First-principles data

| crystal | system | functional | remark | result |
|---|---|---|---|---|
| Mg_2/1T-PtSe2 (monolayer) | no chemical reaction with the support | DFT-PBEsol | the same calculation in r2SCAN+rVV10 missed its lab check | energy difference between heaped or upright and flat-lying structures (former minus latter) 0.54 eV |
| PtSSe (S/Pt/Se, bottom to top) atop monolayer SnS2, AbC AcB stacking | atomic planes listed from the bottom, A/B/C for anions, layers strained to share one in-plane unit cell | optB86b-vdW | not checked against measurements | electrostatic potential jump from the vacuum below to the vacuum above 702.4 mV; interlayer shear frequency ωS in the rigid-layer model 16.8 1/cm; rigid-layer breathing mode frequency 31.0 1/cm |
| the intermediate in the aqueous oxidation of the Si-Si bond of Si(OH)3-Si(OH)3 (a cluster model of silicon) by peracetic acid | 3 further explicit waters, etchant at 1 mol/L, multistep oxidation; at this point: adduct | B3LYP-D4/C-PCM | - | Si–Si distance to the leaving group 2.369 angstrom |
| monoclinic Ga2O3 | Be-for-Ga substitution adjacent to a Li-for-Ga substitution, charge 0, spin 1/2, on the Ga site with 4 O at a mean 1.84 Å and the Ga site with 4 O at a mean 1.84 Å, about C1 symmetry, nucleus: Ga with 4 O at 1.82 to 1.86 Å, 3.14 Å from the atom with the most spin | PBEsol on HSE06 geometries | the isotropic part lacks core polarization | ⁶⁹Ga isotropic hyperfine coupling -41.8 MHz; anisotropic part (A∥ − a_iso)/2 of the ⁶⁹Ga hyperfine interaction 0.94 MHz |